First-principles data

rev-vdW-DF2 predicts that the transfer of the cyclic ligand from Ni(cyclo[C(CHCH3)CHCHCHCH])* to the Si-terminated NiSi2(111) surface, leaving a bare Ni adatom (remark: this method missed its lab check; a bond is so stretched that an adsorbate may be little more than its pieces) has a reaction barrier measured from the adsorbed reactant of 0.06 eV.